Simulation summary

* TiRu7O16 (space group Immm), (011) surface, ending in Ru over O and TiO2: DFT (r2SCAN) work function φ 5.33 eV
* Fe1 Ir3(1 1 0) surface (space group Pm-3m), top layer 2 Ir, then FeIr: DFT (r2SCAN) work function φ 4.83 eV
* Ni (space group Fm-3m), (111) surface, ending in Ni over Ni: DFT (r2SCAN) work function φ 4.89 eV [experiment: work function = 5.24 eV (single crystal, (111) face, recommended from several methods)]
* MoSi2-type Hf2Cu(0 0 1) surface, top layer Cu, then Hf: DFT (r2SCAN) work function φ 4.30 eV
* In4 Pd1 Rh3(0001) surface (space group R-3m), top layer Pd, then In: DFT (r2SCAN) work function φ 4.53 eV
* Mn2GeC (space group P63/mmc), (10-10) surface, ending in Ge (out of Mn2Ge) over 2 Mn (out of Mn2Ge) and 2 C: DFT (r2SCAN) work function φ 4.27 eV
* Nb5 P4 Pd4(1 1 0) surface (space group I4/m), top layer Pd, then Pd: DFT (r2SCAN) work function φ 4.10 eV
* TiCoSi (space group Pnma), (100) surface, ending in Ti over Ti: DFT (r2SCAN) work function φ 3.48 eV